crystal & case & method & remark & log10 of the relative uptake rate on Mo(110) versus HfO$_{2}$ at 250 °C & log10 of the relative uptake rate on Mo(110) versus HfO$_{2}$ at 400 °C \\
\hline
clean Mo(110) compared with amorphous HfO$_{2}$ with an OH density of 6.7 nm⁻² & initial uptake of MoCl5 after the inhibitor butanal (100 Pa; a layer with a one-molecule gap in each cell wherever it stays), precursor partial pressure 10 Pa & transition-state theory on r²SCAN+rVV10 (no better than guessing on published processes) & this method missed its lab check on sticking probabilities; first steps on ideal surfaces, not a film's selectivity; one patch of a glass that a learned potential made; this approach missed its lab check on selectivity; uptake on HfO2 is rough; uptake on Mo(110) is rough & 0.0 & 0.0 \\